Si₃₆N₂₂C₂₈H₅₄ model of a-SiCN:H at 39 at% H, reaction Si-C + HF → Si-F + H-C of one molecule with one Si-C bond, at a representative 1.85 Å Si–C bond, attacked Si coordinated by 1 H, 1 N and 2 C, leaving C by 1 H and 3 Si at 106°, 110° and 116° to the bond | rev-vdW-DF2 on r2SCAN+rVV10 geometries (remark: not checked against measurements; the glass is a bond-switching model) | energy of the molecular precursor state relative to the gas-phase molecule plus the empty glass: -0.66 eV
zinc-blende AsGa, Y incorporated on the Ga sublattice, charge state 0, defect concentration 1×10²⁰ cm⁻³, T = 300 K, within the RTA | PBEsol (partly with r2SCAN force constants) + T-matrix and Boltzmann transport (remark: the same calculation in r2SCAN missed its lab check; from a small supercell, whose images affect the defect strongly) | frequency below which phonons contribute 50% of κL: 1.9 THz | mean free path below which phonons carry 50% of the heat: 84 nm